Calculated properties

With r²SCAN+rVV10//rev-vdW-DF2, we obtain for PH3_ads on rhodium (100) (remark: the same calculation in rev-vdW-DF2 missed its lab check) an energy of adsorption (negative = exothermic) of -2.01 eV.
Calculations on EtOH adsorbed on bare amorphous Al2O3 (molecular adsorbate, areal density 0.90 nm⁻²) with r²SCAN+rVV10 (remark: not checked against measurements; one small patch, and a learned potential made the glass; at best metastable, as a reacted form is lower in r2SCAN+rVV10) yield an adsorption energy, defined as E(adsorbate/surface) − E(surface) − E(free adsorbate) of -1.58 eV.
Calculations on SiH3CH3 adsorbed on Ni/Si-terminated NiSi(111) precovered with 8.6 CO per nm² (1.16 nm² cell) with optB88-vdW//rev-vdW-DF2 (remark: the same calculation in rev-vdW-DF2 missed its lab check on clean surfaces; the surface itself rearranges) yield an energy of adsorption (negative = exothermic) of -0.46 eV and an adsorption energy difference from the bare surface (positive if weaker) of -0.05 eV.
With RPBE//rev-vdW-DF2, we obtain for AlF3 adsorbed on Al/Ru-terminated RuAl(110) (remark: the same calculation in rev-vdW-DF2 missed its lab check) an energy of adsorption (negative = exothermic) of -0.97 eV and a formation energy w.r.t. Al(s) + HF(g) + H2(g) of -4.48 eV.
Calculations on Mo(C6H6)2 on CO/Mo(110) at a precoverage of 9.1 CO/nm² (lateral cell area: 1.75 nm²) with RPBE//rev-vdW-DF2 (remark: the same calculation in rev-vdW-DF2 missed its lab check on clean surfaces; the program warned about an electronic state) yield an energy of adsorption (negative = exothermic) of 0.72 eV and an adsorption energy difference from the bare surface (positive if weaker) of 0.87 eV.
With RPBE-D3//r²SCAN+rVV10, we obtain for F2 adsorbed on fluorinated rutile SnO2(110), with 4.7 terminal F and 4.7 bridging F per nm² (coverage 0.78 per nm², intact) (remark: not checked against measurements; depends on the slab's thickness) an adsorption energy, defined as E(adsorbate/surface) − E(surface) − E(free adsorbate) of -0.06 eV.
Calculations on MoO2Cl2 adsorbed on GaN(10-10) carrying a single NH2 on every top-layer Ga and a single H on every top-layer N (molecular adsorbate, areal density 1.01 nm⁻²) with RPBE-D3//r²SCAN+rVV10 (remark: not checked against measurements) yield an adsorption energy, defined as E(adsorbate/surface) − E(surface) − E(free adsorbate) of -1.57 eV.
Calculations on Co(CO)4 adsorbed on the Si-terminated (111) face of CoSi2 after preadsorption of 2.7 N(CH3)2 species per nm² (lateral cell area: 1.12 nm²) with optB88-vdW//rev-vdW-DF2 (remark: the same calculation in rev-vdW-DF2 missed its lab check on clean surfaces) yield an energy of adsorption (negative = exothermic) of -2.04 eV and an adsorption energy difference from the bare surface (positive if weaker) of -0.23 eV.
Calculations on RuO4* on CsCl-structured RuSi(110), Ru/Si-terminated, precovered with 12.3 O nm⁻² (lateral cell area: 0.97 nm²) with r²SCAN+rVV10//rev-vdW-DF2 (remark: the same calculation in rev-vdW-DF2 missed its lab check on clean surfaces; the surface itself rearranges; the layer rearranges into a higher form than its reference, and a lower one may exist; an adsorbed state may be short-lived; the layer has a lower arrangement that the search missed; the search may have missed a lower arrangement of the layer; may include a further rebuilding of the surface) yield an energy of adsorption (negative = exothermic) of -5.81 eV and an adsorption energy difference from the bare surface (positive if weaker) of -0.37 eV.
With rev-vdW-DF2, we obtain for Zn(C2H5)2 adsorbed on Ir(111) precovered with 2.5 Me-amd per nm² (1.61 nm² cell, Me-amd: N,N'-dimethylacetamidinate) (remark: this method missed its lab check on clean surfaces; an adsorbed state may be short-lived) an energy of adsorption (negative = exothermic) of -1.14 eV.
Calculations on CH3 adsorbed on Ru(0001) precovered with 1,5-cyclooctadiene at 1.3 molecules per nm² (1.59 nm² cell, cod: 1,5-cyclooctadiene) with r²SCAN+rVV10//rev-vdW-DF2 (remark: the same calculation in rev-vdW-DF2 missed its lab check on clean surfaces) yield an energy of adsorption (negative = exothermic) of -2.15 eV.
With RPBE//rev-vdW-DF2, we obtain for SiH3N(CH3)2/N(CH3)2-covered δ-Ni2Si(100) (b < a < c, Ni-terminated, 3.8 N(CH3)2/nm²) (lateral cell area: 1.05 nm²) (remark: the same calculation in rev-vdW-DF2 missed its lab check on clean surfaces; the surface itself rearranges; the layer rearranges into a higher form than its reference, and a lower one may exist) an energy of adsorption (negative = exothermic) of 0.43 eV.
With r²SCAN+rVV10//rev-vdW-DF2, we obtain for CH3NC(CH3)NCH2_ads on copper (111) (remark: the same calculation in rev-vdW-DF2 missed its lab check) an energy of adsorption (negative = exothermic) of -2.03 eV and an energy of formation from CH4(g), NH3(g) and H2(g) of 4.88 eV.
Calculations on RuCp2 adsorbed on α-quartz SiO2(0001) with 9.7 F per nm² (coverage 0.70 per nm², intact) with RPBE-D3//r²SCAN+rVV10 (remark: not checked against measurements) yield an adsorption energy, defined as E(adsorbate/surface) − E(surface) − E(free adsorbate) of -0.32 eV.
Calculations on GaMe3 adsorbed on Si(100)-(2×1), with one Br on each dimer atom (molecular adsorbate, areal density 0.85 nm⁻²) with r²SCAN+rVV10 (remark: not checked against measurements; at best metastable, as a reacted form is lower in r2SCAN+rVV10) yield an adsorption energy, defined as E(adsorbate/surface) − E(surface) − E(free adsorbate) of -0.43 eV.
With rev-vdW-DF2//r²SCAN+rVV10, we obtain for ZnEt2 adsorbed on zinc-blende ZnS(110), with one H2S for each top Zn, a third of them split into SH and H (molecular adsorbate, areal density 0.82 nm⁻²) (remark: not checked against measurements) an adsorption energy, defined as E(adsorbate/surface) − E(surface) − E(free adsorbate) of -0.58 eV.
Calculations on IrF6 adsorbed on silicon-terminated IrSi(011) (lattice axes b < a < c) with a precoverage of 7.6 Si per nm² (lateral cell area: 1.57 nm²) with r²SCAN+rVV10//rev-vdW-DF2 (remark: the same calculation in rev-vdW-DF2 missed its lab check on clean surfaces; the surface itself rearranges; an adsorbed state may be short-lived; it may split as it lands) yield an energy of adsorption (negative = exothermic) of -6.53 eV.
Calculations on Hf(NMe2)4 adsorbed on AlN(10-10), with one F on each top Al and one H on each top N (molecular adsorbate, areal density 1.08 nm⁻²) with r²SCAN+rVV10 (remark: not checked against measurements) yield an adsorption energy, defined as E(adsorbate/surface) − E(surface) − E(free adsorbate) of -1.06 eV.
With rev-vdW-DF2, we obtain for IPA adsorbed on bare Ni(111) (molecular adsorbate, areal density 1.20 nm⁻²) (remark: the same calculation in r2SCAN+rVV10 missed its lab check) an adsorption energy, defined as E(adsorbate/surface) − E(surface) − E(free adsorbate) of -0.72 eV.
With optB88-vdW//rev-vdW-DF2, we obtain for atomic I adsorbed on Si-terminated tetragonal WSi2(112) precovered with 6.4 Br per nm² (1.24 nm² cell) (remark: the same calculation in rev-vdW-DF2 missed its lab check on clean surfaces; the surface itself rearranges; the layer rearranges into a higher form than its reference, and a lower one may exist; the layer has a lower arrangement that the search missed) an energy of adsorption (negative = exothermic) of -2.13 eV and an adsorption energy difference from the bare surface (positive if weaker) of 0.62 eV.
With optB88-vdW//rev-vdW-DF2, we obtain for adsorbed MoO2Br2 on the Mo–Si-terminated t-MoSi2(110) surface (t = tetragonal) (remark: the same calculation in rev-vdW-DF2 missed its lab check) an energy of adsorption (negative = exothermic) of -3.98 eV and an energy of formation from Mo(s), HBr(g), H2O(g) and H2(g) of -4.95 eV.
Calculations on Al(N(CH3)2)2I adsorbed on Al/Cu-terminated η2-CuAl(001) (axes b < c < a) with rev-vdW-DF2 (remark: this method missed its lab check) yield an energy of adsorption (negative = exothermic) of -3.26 eV and a formation energy (reference states: Al(s), CH4(g), NH3(g), HI(g), H2(g)) of -0.96 eV.
With r²SCAN+rVV10//rev-vdW-DF2, we obtain for SiH3CH3 on Si-terminated TaSi2(10-12) with 15.7 F atoms per nm² preadsorbed (lateral cell area: 1.53 nm²) (remark: the same calculation in rev-vdW-DF2 missed its lab check on clean surfaces; the surface itself rearranges; the layer rearranges into a lower form than its reference; the layer has a lower arrangement that the search missed; the search may have missed a lower arrangement of the layer; may include a further rebuilding of the surface) an energy of adsorption (negative = exothermic) of -0.48 eV.
With rev-vdW-DF2//r²SCAN+rVV10, we obtain for RuCp2 adsorbed on Ge(111), with one H on each top Ge atom (molecular adsorbate, areal density 0.80 nm⁻²) (remark: not checked against measurements) an adsorption energy, defined as E(adsorbate/surface) − E(surface) − E(free adsorbate) of -0.38 eV.